DFT results

formula	space group	system	functional	remark	result
amorphous oxide with a metal composition of In:Ga:Zn = 1:2:1	-	O atom (neighbours Zn at 1.90 Å (which has 5 O), Zn at 1.96 Å (4 O), In at 2.11 Å (6 O), In at 2.33 Å (5 O); 2.55 Å from the defect) at an O vacancy holding two H (charge 0; as two H on metals; the missing O was bonded to 1 In, 2 Ga and 1 Zn; nearest metals Zn at 1.9 Å, Ga at 2.0 Å, In at 2.2 Å, Ga at 3.0 Å and Ga at 3.2 Å)	HSE06 ΔSCF on r²SCAN geometries	not checked against measurements; a learned potential made the glass; includes a lasting rearrangement of the glass	core-level O 1s binding-energy shift (relative to its element's mean in the defect-free film) -0.84 eV
Zr–Tl pair (neutral atoms, isolated)	-	lowest electronic state found, relative to the separate atoms	scalar-relativistic Hartree-Fock	not checked against measurements; lacks spin-orbit coupling, which matters here	interaction energy (1.1 Å apart) 184.1 eV; interaction energy (1.2 Å apart) 122.6 eV; interaction energy (1.3 Å apart) 83.29 eV; interaction energy (1.4 Å apart) 57.43 eV; interaction energy (1.5 Å apart) 40.05 eV; interaction energy (1.6 Å apart) 28.15 eV
clean monoclinic ZrO$_{2}$($\bar{1}$11) slab	-	C atom (bonded to O and Mo; one of 5 alike) of intact adsorbed Mo(CO)6, coverage 0.75 per nm²	HSE06 ΔSCF on r²SCAN+rVV10 geometries	not checked against measurements	core-level C 1s binding-energy shift (relative to C bonded to O and Mo in gaseous hexacarbonylmolybdenum) -1.34 eV
CHCCHC* dissociation into CHCCH* and C* on Ir(111)	-	-	rev-vdW-DF2	-	C-C distance in the transition state (breaking bond) 2.09 Å; magnitude of the transition state's imaginary frequency (rigid slab) 436 cm-1; net Bader charge on the adsorbate in the transition state -0.73 e; zero-point correction to the forward barrier -0.10 eV
substrate-free HfO$_{2}$ film 8 cation layers thick, cut parallel to the (111) plane of the monoclinic P21/c crystal	-	in-plane lattice relaxed, with areas as cut, bare	r²SCAN+rVV10	not checked against measurements	spacing between cation layers 1 and 2 (counted from the surface, mean of both faces) 2.820 Å; spacing between cation layers 2 and 3 (counted from the surface, mean of both faces) 2.833 Å; spacing between cation layers 3 and 4 (counted from the surface, mean of both faces) 2.832 Å; spacing between cation layers 4 and 5 (counted from the surface, mean of both faces) 2.831 Å
(11$\bar{2}$0)-oriented 180° domain wall in ZnS with the wurtzite structure	-	the armchair inversion boundary	HSE06 on r²SCAN+rVV10 geometries	not checked against measurements	wall energy 161.2 mJ/m²; barrier for the whole wall to move one step 127.8 mJ/m²
gas-phase dissociation AuMe(PF3) → Au(PF3) + CH3	-	-	B2GP-PLYP-D3(BJ)//ωB97X-D3(BJ)	not checked against measurements	bond dissociation energy at 0 K 3.34 eV
low quartz (silica)	-	(H$_\text{i}$ + V$_\text{Si}$) complex, charge -3, C1 symmetry, local vibrational mode: the 2nd highest of 3, a bend or wag of H across its bond to O	PBEsol at r²SCAN's lattice	may depend on the cell's size and k-points; may lie within the host's longitudinal optical band	harmonic wavenumber 1244 cm-1
elementary step SiH$_{3}$OC(CH$_{3}$)(CHC(CH$_{3}$)(O))* → SiH$_{2}$OC(CH$_{3}$)(CHC(CH$_{3}$)(O))* + H* over the Co(0001) slab	-	-	harmonic transition-state theory on optB88-vdW//rev-vdW-DF2	the same calculation in rev-vdW-DF2 missed its lab check on barriers; a lower, chelated state may have been missed; the path may rise further; it probably has a faster way to split; only an estimate, as no saddle converged; further bonds break past the saddle	log10 of the forward rate constant in s⁻¹ (200 °C) 8.8; log10 of the forward rate constant in s⁻¹ (300 °C) 9.4; log10 of the forward rate constant in s⁻¹ (400 °C) 9.7
Sn$_{3}$Mg$_{5}$K$_{2}$	I4/mmm, #139	r2SCAN structure	r²SCAN + Boltzmann transport with a constant mean free path	not checked against measurements	transverse orbital magnetoresistance Δρ/ρ (averaged over three axes, with field times mean free path at 100 T nm) 6.3 %; transverse orbital magnetoresistance Δρ/ρ (averaged over three axes, with field times mean free path at 1000 T nm) 140 %; longitudinal orbital magnetoresistance Δρ/ρ (averaged over three axes, with field times mean free path at 100 T nm) 2.4 %; longitudinal orbital magnetoresistance Δρ/ρ (averaged over three axes, with field times mean free path at 1000 T nm) 23 %
gas-phase dissociative ionization e⁻ + SeMeBr → SeMe + Br⁺ + 2 e⁻	-	-	CCSD(T)//ωB97X-D3(BJ)	not checked against measurements	thermochemical threshold energy at 0 K 13.81 eV
a-Si$_{3}$N$_{4}$ surface bearing 4.3 NH$_{2}$ groups and 4.3 NH groups per nm²	-	reaction [C2H3O2]* + Hf(NMe2)4 → NMe2* + [C2H3O2]Hf(NMe2)3 (Hf(NMe2)4 = tetrakis(dimethylamido)hafnium) at a full inhibitor layer of acetic acid (bound by AcOH + NH2* → C2H3O2* + NH3; 4.3 per nm²), 1.16 nm² cell	r²SCAN+rVV10	not checked against measurements; an unconfirmed saddle; its edge-sharing tetrahedra may be unusually reactive; one patch of a glass that a learned potential made; the slab has a lower form	transition-state energy (relative to the separated reactants) 0.72 eV; activation barrier (from the adsorbed state) 1.59 eV
(111) face of bare copper	-	ordered monolayer of the phosphonic acid C4H11O3P (R-PO(OH)2 → RPO3H* + ½ H2, R = butyl), 4.55 molecules per nm², 1 per cell	rev-vdW-DF2	this kind of calculation missed its lab check; such changes were mostly too negative	change in work function on coating -1.16 eV
bcc Mo(211) with 8.2 N atoms per nm², deposited at random and annealed	-	mean of 2 samples, 146 Å² surface cell	PBEsol + Boltzmann transport	the same calculation in r2SCAN missed its lab check	diffuseness 1 - p of electron scattering (share of drift momentum lost, 0 if specular) 0.778; added resistivity times thickness per surface of a thick film (averaged over current directions) 8.67 μΩ cm nm; added resistivity times thickness per surface of a thick film (current along [1-1-1]) 7.75 μΩ cm nm; added resistivity times thickness per surface of a thick film (current along [01-1]) 9.58 μΩ cm nm
interstitial hydrogen in amorphous InGaZnO$_{4}$	-	charge +1, as a hydroxyl whose O is bonded to Zn at 2.04 Å, Ga at 2.17 Å, In at 2.32 Å, with the next O 1.85 Å from H	r²SCAN	a learned potential made the glass; this method's wavenumbers just missed their lab check	harmonic O-H stretch wavenumber 3308 cm-1; O-H bond length 0.986 Å; Bader charge of H 0.59 e
an isolated pair of neutral Be and Se atoms	-	lowest electronic state found, head-on collision, by centre-of-mass energy	scalar-relativistic PBE0	not checked against measurements	distance of closest approach (at 1 eV) 1.429 Å; distance of closest approach (at 3 eV) 1.361 Å; distance of closest approach (at 10 eV) 1.211 Å; distance of closest approach (at 30 eV) 0.994 Å; distance of closest approach (at 100 eV) 0.715 Å; distance of closest approach (at 300 eV) 0.511 Å
Au(111) with its terrace covered by 5.2 Cl per nm²	-	etch step *AuCl2 + *Cl → AuCl3(g) (the Au is an adatom, and takes Cl from the terrace), 1.16 nm² cell	r²SCAN+rVV10	the saddle may be that of another motion	Au-Cl distance at the transition state (a bond that the reaction forms) 2.42 Å; Au-Cl distance at the transition state (a bond that the reaction breaks) 4.22 Å; lower bound on the transition state's imaginary frequency 35 cm-1
aqueous [MoOF$_{4}$(OH)]²⁻ ion	-	octahedral, doublet	ωB97M-V/SMD//B3LYP-D4 with no outer waters	-	lowest Wiberg bond order from Mo to F 0.38; highest Wiberg bond order from Mo to F 0.51; Wiberg bond order from Mo to oxo 1.79; Wiberg bond order from Mo to hydroxide 0.66
amorphous Ta2O5 with 4.7 OH per nm²	-	reaction O-H* + Ru(EtCp)2 → O-Ru(EtCp)* + EtCpH (Ru(EtCp)2 = bis(ethylcyclopentadienyl)ruthenium) at a full inhibitor layer of ethanol (bound by EtOH + OH* → C2H5O* + H2O; 4.7 per nm²), less one molecule per cell,, 1.27 nm² cell	r²SCAN+rVV10	not checked against measurements; from a constrained structure, not a true saddle; one patch of a glass that a learned potential made; the slab has a lower form	transition-state energy (relative to the separated reactants) 0.88 eV; activation barrier (from the adsorbed state) 1.74 eV; shift of the transition-state energy by the inhibitor (inhibited less uninhibited surface, each at its best site) 0.75 eV
diamond cubic silicon	Fd$\bar{3}$m, #227	(H$_\text{i}$ + Fe$_\text{i}$) complex, net spin 2 μB at charge +1 and 3 μB at charge 0, in a metastable form at charge 0	DD-r²SCAN	such values missed their lab check	vertical photoionization energy (electron release from charge 0) 0.92 eV; vertical emission energy if radiative (hole capture at charge 0) 0.22 eV
amorphous In-Ga-Zn oxide (In:Ga:Zn = 2:2:1)	-	O atom (bonded to 3 In and 1 Ga; 3.92 Å from the defect) at interstitial H (charge +1; as a hydroxyl; nearest metals Zn at 2.4 Å, Zn at 2.4 Å, In at 2.7 Å, In at 3.4 Å and Ga at 3.5 Å)	r²SCAN	such values missed their lab check; a learned potential made the glass	quadrupole coupling C_Q of ¹⁷O 2.13 MHz; field-gradient asymmetry η 0.47
wurtzite zinc oxide	-	(V$_\text{Zn}$ + Ni$_\text{Zn}$) complex, in the lowest form on its migration path	GGA-PBEsol	a rival form or path lies close; the supercell may bias an open shell's anisotropy; not checked against measurements	lowest principal value of the elastic dipole (positive if it expands the crystal) (charge -2, Fermi level at the valence band top) -1.6 eV; middle principal value of the elastic dipole (positive if it expands the crystal) (charge -2, Fermi level at the valence band top) -1.3 eV; highest principal value of the elastic dipole (positive if it expands the crystal) (charge -2, Fermi level at the valence band top) 0.9 eV
a regular In-O bond near the interface of amorphous Al2O3 on amorphous In3GaZn2O8	-	1.7 Å into the amorphous In3GaZn2O8 from interface 1, total charge 0, reaction: among the atoms of In-O + HF, a step that breaks In-O, Zn-O, O-Al and O-H and forms Ga-F, In-O, In-O and O-H	RPBE	one path at one site in one model; not checked against measurements	energy of the initial state relative to the neutral site alone and HF in the gas 0.55 eV; energy of the final state relative to the neutral site alone and HF in the gas -0.12 eV
wurtzite gallium nitride	-	Ti$_\text{i}$ defect, charge +2, spin 1, about C3v symmetry, nucleus: N with 4 Ga at 1.91 to 1.95 Å, 4.14 Å from the atom with the most spin, mean of 3 alike	HSE	-	net p spin on the atom (in its PAW sphere) 0.003 electrons